CH2N adsorbed on Si-terminated HfSi(210) (axes b < c < a) / r2SCAN+rVV10//rev-vdW-DF2 (remark: the same calculation in rev-vdW-DF2 missed its lab check) / formation energy referenced to gas-phase CH4, NH3 and H2 0.75 eV
hexagonal La2O3 with a bare (0001) surface, O atom (in C2H3O2; bonded to C, and to 2 La of the surface; one of 2 alike) of reacted acetic acid (split into C2H3O2 (on La) and H (on O)), coverage 0.83 per nm² / PBEsol ΔSCF on r2SCAN+rVV10 geometries (remark: not checked against measurements; other products may be lower; a little less sure, as it converged slowly) / O 1s core-level shift with respect to C-bound O in gaseous AcOH -1.91 eV
the reaction Ta(NH2)Br* → Ta(NH2)* + Br* on N-terminated ε-TaN(10-11) / rev-vdW-DF2 (remark: this method missed its lab check) / barrier height from the adsorbed reactant to the transition state 0.62 eV
monoclinic HfO2 (space group P2_1/c), native Hf interstitial, net spin 0 μB at charge +2 and 1 μB at charge +1 / DD-r2SCAN (remark: a lower electronic state was found; such values missed their lab check) / luminescence band width at 0 K for capture of an electron by the defect with charge +2 0.45 eV
gas-phase reaction La(iPrCp)3 + HF → La(iPrCp)2F + iPrCpH / transition-state theory on ωB97M(2)//PBE0-D3(BJ) (remark: not checked against measurements; the saddle lies below the separated products; the reactants first form a complex; the barrier from the reactants' complex may be much higher) / lg(k′/s⁻¹) at 200 °C and 100 Pa coreactant partial pressure, pseudo-first-order 4.1 / lg(k′/s⁻¹) at 300 °C and 100 Pa coreactant partial pressure, pseudo-first-order 3.9 / lg(k′/s⁻¹) at 400 °C and 100 Pa coreactant partial pressure, pseudo-first-order 3.7
loss of one H atom from adsorbed CH3N(CH2)CHC(CH2)O to the Cu(111) surface, leaving CH2N(CH2)CHC(CH2)O* and H* / rev-vdW-DF2 / transition-state C–H bond length for the bond being broken 1.87 angstrom / imaginary frequency of the transition state (magnitude, rigid slab) 714 cm^-1 / net atomic Bader charges summed over the adsorbate in the transition state -0.80 e / ΔE_ZPE‡ for the forward reaction -0.18 eV
Al,F-codoped monoclinic ZrO2 (P21/c) with Al on 12.5% of cation sites and F on 6.25% of anion sites, stress-free, one quasi-random Zr28Al4O60F4 cell / DFT-LDA / average clamped static dielectric constant 18.4 / lowest principal low-frequency permittivity at constant strain, electronic plus ionic 15.6 / second-largest principal static permittivity at constant strain 19.0 / largest principal static dielectric constant at fixed strain 20.5
amorphous SiO2 film surface with an areal OH density of 4.1/nm², reaction WCl5 → WCl4* + Cl*, 1.45 nm² cell / HSE06-D3(BJ)//r2SCAN+rVV10 (remark: not checked against measurements; one patch of a glass that a learned potential made; the slab has a lower form) / adsorbed-product state energy with respect to the isolated reactants -1.45 eV
monoclinic ZrO2 (space group P2_1/c), complex formed by an O vacancy and Zr-site Al, in its lowest form at each charge / r2SCAN meta-GGA (remark: not checked against measurements) / min eig(P_ij), elastic dipole tensor, q = -1, E_F − E_VBM = 0 (positive for expansion) -14.1 eV / P_2 (principal elastic dipole components ordered P_1 ≤ P_2 ≤ P_3, positive = expansive), q = -1, E_F = E_VBM -3.9 eV / largest principal elastic dipole component, q = -1, Fermi level referenced to and set at the VBM (positive sign for lattice dilation) -1.4 eV
self-supporting (001)-cut sheet of tetragonal anatase (I41/amd) TiO2 made up of 6 layers of cations, at -2% biaxial strain, bare / r2SCAN+rVV10 (remark: not checked against measurements) / mean nearest-neighbor cation–anion distance in cation layer 1 from the surface (two-face average) 1.884 angstrom / mean nearest-neighbor cation–anion distance in cation layer 2 from the surface (two-face average) 1.931 angstrom / mean nearest-neighbor cation–anion distance in cation layer 3 from the surface (two-face average) 1.930 angstrom
substitutional N atom in the topmost atomic layer of the stepped Ir(211) surface, N relaxes off the site / BEEF-vdW on rescaled rev-vdW-DF2 geometries (remark: the same calculation in rev-vdW-DF2 missed its lab check on pure metals) / substitution energy of N for Ir (N referenced to gas-phase NH3 minus 3/2 H2, Ir to solid Ir) 1.04 eV / segregation energy relative to the equivalent site 4.6 Å below the surface (negative if this site is favored) -3.51 eV
non-crystalline In–Ga–Zn oxide with [In]:[Ga]:[Zn] = 1:1:4, O atom (bonded to 4 Zn; 2.97 Å from the defect) at interstitial H (charge -1; as H on metal; nearest metals Zn at 1.6 Å, Zn at 2.0 Å, Zn at 2.5 Å, Zn at 2.7 Å and Zn at 3.1 Å) / r2SCAN meta-GGA (remark: not checked against measurements; a learned potential made the glass; usually not the lowest form at this charge; without the cell's charged background, about 0.2 eV higher per unit of positive charge; with the core hole its sign may differ) / initial-state O 1s binding energy relative to the average for oxygen in the defect-free film -0.11 eV / initial-state contribution to the O 1s binding energy shift, referenced to the same atom with no defect present -0.10 eV
polar orthorhombic (Pca21) Hf0.5Zr0.5O2 with Fe on 18.8% of the cation sites and compensating vacancies on 4.69% of the O sites, stress-free, one quasi-random Hf13Zr13Fe6O61 cell / r2SCAN+rVV10 (remark: not checked against measurements) / calculated energy gap (counting any defect levels) 1.5 eV
CHCHCHCHCH_ads on tungsten (110) / rev-vdW-DF2 / smallest bond length between C of the adsorbate and W of the surface 2.15 angstrom / smallest bond length between H of the adsorbate and W of the surface 2.04 angstrom / d_max(C-C) within the adsorbate 1.47 angstrom / carbon–hydrogen bond length in the adsorbate 1.15 angstrom
Ni2Ga3 (space group P-3m1) / r2SCAN meta-GGA (remark: not checked against measurements) / electron-phonon mass enhancement parameter λ 0.178 / λ_tr along the a axis 0.196 / λ_tr along the c axis 0.174 / ω_ln (log-averaged phonon frequency) 18.8 meV
S substituting for Si at the coincidence interface of C54 TiSi2(001) with Ti-terminated TiN(111), one solute atom per 1.38 nm², matched at 7:19 surface cells, rotated by 4.2°, TiN strained by -3.1% and -3.6%, with a the shortest axis and c the longest / DFT (PBEsol) (remark: the same calculation in r2SCAN missed its lab check; an idealized interface, with no sites tried inside the TiN; the host has moments that may be an artifact; the interface was relaxed in a higher electronic state; the conductor would break within itself first) / Rice-Wang ΔW_sep per solute, solute retained on the cleaved TiSi2 surface (< 0 embrittling) 0.01 eV
cubic rocksalt (B1) GaN with calcium and silicon substituting 8.33% and 8.33% of the cations, respectively, stress-free, one quasi-random Ga40Ca4Si4N48 cell / r2SCAN meta-GGA (remark: not checked against measurements) / unit-cell parameter a 4.283 angstrom
ZrC (space group Fm-3m), 1/6[-1-12](111) slip / PBEsol on r2SCAN geometries (remark: not checked against measurements; this path leads to another fault) / unstable stacking energy, atoms relaxed laterally as well as along the fault normal 2768 mJ/m²
a-InGaZnO4 (low density, 5.24 g/cc), In atom (bonded to 6 O; 3.66 Å from the defect) at interstitial H (charge -1; as H on metal; nearest metals In at 1.8 Å, In at 1.9 Å, Zn at 2.6 Å, Ga at 2.8 Å and In at 3.4 Å) / LAK on r2SCAN geometries (remark: such values missed their lab check, which had only other elements; a learned potential made the glass; usually not the lowest form at this charge; includes a lasting rearrangement of the glass; the sign means little, as η is near 1) / nuclear quadrupole interaction constant C_Q(¹¹⁵In) -245 MHz
gaseous Pd(allyl)2 / ωB97M-V//PBE0-D3(BJ) / ground-spin-state multiplicity 1
an extra Mo atom in amorphous Mo2C, relaxed from the largest voids, mean over sites / r2SCAN meta-GGA (remark: a learned potential made the glass) / net Bader charge on Mo at the saddle point of the lowest-barrier jump 0.58 e / QTAIM atomic volume of Mo at the saddle point of the hop with the smallest migration barrier 14.5 Å³ / magnetic moment of Mo at the saddle point of the lowest-barrier hop 0.0 μB / nearest-neighbor distance of Mo at the saddle point of the lowest-barrier hop 2.11 angstrom
clean RuAl(110), S atom (bonded to 2 C, and to Ru and Al of the surface) of intact adsorbed thiophene, coverage 1.00 per nm² / RPBE ΔSCF on r2SCAN+rVV10 geometries (remark: not checked against measurements; at best metastable, as a reacted form is lower) / core-level S 2p3/2 binding-energy shift (relative to S bonded to 2 C in gaseous thiophene, after adding the adsorbate-free surface's work function) -2.06 eV
wurtzite CoO(0001) with 5.7 bridging OH per nm² (a model of cobalt's native oxide), reaction Ru(EtCp)2 → C14H17Ru* + H* (by C-H scission; Ru(EtCp)2 = bis(ethylcyclopentadienyl)ruthenium) at a full inhibitor layer of aniline (bound by aniline + OH* → C6H6N* + H2O; 3.6 per nm²), 1.40 nm² cell, gas at 10 Pa / transition-state theory on r2SCAN+rVV10 (remark: not checked against measurements; an unconfirmed saddle; other bonds change too; the product can fall back, so it assumes a further step that takes 1 s; with estimated vibrations) / log10(r_net / s⁻¹) per site at 150 °C, competing reactions neglected -20.7 / log10(r_net / s⁻¹) per site at 250 °C, competing reactions neglected -19.5 / log10(r_net / s⁻¹) per site at 350 °C, competing reactions neglected -18.6
gas-phase electron-impact dissociative ionization e + SiF3(NH2) → SiF3⁺ + NH2 + 2e / B2GP-PLYP-D3(BJ)//ωB97X-D3(BJ) (remark: not checked against measurements) / minimum energy thermochemically required for the reaction at 0 K 14.13 eV
SiHCl3 adsorbate on a bare α-Al2O3(0001) slab, coverage 0.73 per nm², intact / r2SCAN+rVV10 (remark: at best metastable, as a reacted form is lower in r2SCAN+rVV10; a bond of the surface opens) / E_def,surf 2.12 eV / E(adsorbate in adsorbed geometry) − E(relaxed free adsorbate) 3.35 eV / adsorbate-slab interaction energy, excluding deformation energies -6.86 eV / dispersion component of the adsorption energy from the nonlocal correlation functional -0.37 eV / ZPE change on adsorption 0.05 eV / highest harmonic ν̃ of the adsorbate 1653 cm^-1
Sn adatom on free-standing monolayer SnO / rev-vdW-DF2 (remark: a further charge may be stable) / stable charge state at midgap Fermi level 0.00 e
Si2H6 adsorbate on a fluorinated wurtzite-type ZnO(10-10) slab, 11.9 F atoms/nm², coverage 0.75 per nm², intact / r2SCAN+rVV10 (remark: the surface is metastable, as it has a lower form; at best metastable, as a reacted form is lower in r2SCAN+rVV10) / shortest H_ads–Zn_surf bond distance 2.11 angstrom / largest Si-H bond length change, adsorbed minus free molecule 0.025 angstrom / largest change in silicon-silicon bond length on adsorption 0.005 angstrom
interstitial H in amorphous In-Zn oxide (In:Zn = 1:5), 150-atom sample no. 1 / r2SCAN meta-GGA (remark: a learned potential made the glass; the activation energy is too high, to judge by measurements) / long-range E_m from the lowest-energy site in the +1 charge state 1.25 eV
gas-phase reaction GaH2Ph → GaH + C6H6 / transition-state theory on CCSD(T)//PBE0-D3(BJ) (remark: not checked against measurements) / log10 of the high-pressure-limit rate constant in s⁻¹ at 200 °C -15.3 / log10 of the high-pressure-limit rate constant in s⁻¹ at 300 °C -10.2 / log10 of the high-pressure-limit rate constant in s⁻¹ at 400 °C -6.7
hydrogen outdiffusion at the silicon-terminated (111) surface of C54 TiSi2, axes a < b < c, 1.5 H atoms/nm², from its most stable site 2.15 to 4.3 Å deep to that up to 2.15 Å deep / RPBE on rescaled rev-vdW-DF2 geometries (remark: not checked against measurements; the clean surface is partly reconstructed) / overall activation energy (no ZPE) 0.38 eV
gas-phase reaction GaH3(thf) → GaH3 + THF, thf: tetrahydrofuran / PBE0-D3(BJ) / length of the Ga-O bond to the dissociating ligand before dissociation 2.124 angstrom / total Wiberg-Mayer bond order to the dissociating ligand 0.33 / compliance-based force constant of the bond that breaks 70 N/m / QTAIM charge of the leaving ligand in the reactant 0.06 e / electronic bond dissociation energy without fragment relaxation 87 kJ/mol
one W atom on free-standing pristine monolayer InSe / RPBE on r2SCAN+rVV10 geometries (remark: not checked against measurements) / penetration barrier through the sheet from the most stable site 2.43 eV